First-principles data

Al<sub>12</sub>V in No. 204 / r2SCAN / reflectance (λ = 450 nm): 74 % / reflectance (λ = 550 nm): 73 % / reflectance (λ = 633 nm): 74 % / reflectance (λ = 650 nm): 74 %